Computed values

Formula  Space group  System  Functional  Remark  Result
Ti4Ta2C5  C2/m  neutral C vacancy  r2SCAN  -  energy of a vacancy of the most electronegative element 2.07 eV; change of the net moment by a vacancy 0.00 μB
BiTa3Nb8O28F4  Cmmm  -  HSE06  -  computed band gap with spin-orbit coupling 3.37 eV; density 6.30 g/cm³; energy above competing phases 58 meV/atom
La-Zr-Pd compound LaZrPd₆  P4/mmm, no. 123  (112) face  r2SCAN  -  work function 4.03 eV
Ruddlesden–Popper NaLaTiO₄  -  -  r2SCAN  -  shear modulus 55 GPa; Young's modulus 144 GPa
gadolinium manganese vanadium oxide GdMn₃V₄O₁₂  Im3̄, no. 204  -  r2SCAN+U  -  energy of a vacancy of O in a face 3.07 eV
GeVO(PO₄)  P1̄, no. 2  -  r2SCAN+U  -  volume 12.5 Å³ per atom
cubic pyrochlore Sc₂Ge₂O₇  -  -  PBE0  -  computed band gap 6.39 eV
niobium chromium nitride Nb₃Cr₃N  Fd3̄m, no. 227  -  r2SCAN+rVV10  -  bulk modulus 225 GPa
Tm-Pd-Ga compound TmPdGa₂  Cmcm, no. 63  (010) face  r2SCAN  -  work function 4.45 eV
ZnGaGeAs₃  P222₁, no. 17  (210) face  r2SCAN  -  surface energy 0.82 J/m²
calcium magnesium oxide Ca₄MgO₅  I4, no. 79  -  r2SCAN  -  formation energy -3.10 eV per atom
Ti2SnO6  P-31m  -  a search for surface states (r2SCAN)  may differ on a face or cut of like energy  computed reach of empty surface states into the gap 0.00 eV; computed reach of filled surface states into the gap 0.00 eV; computed part of the gap that surface states fill 0.00 eV